Q: What does ωB97X-D3(BJ) give for the gas-phase addition pathway from VOCl₃ + SiH₄ to V(SiH₃)(OH)Cl₃ (remark: a species has a lower, rearranged form)?
A: The Hirshfeld charge on V in the product is 0.33 e.